[DFT (r2SCAN)] Ba4BiSn3O12 (Im-3m): L* = 43, CIELAB a* (+ red, − green) = 6, CIELAB yellow-blue coordinate b* = -7, chroma (C*_ab) = 9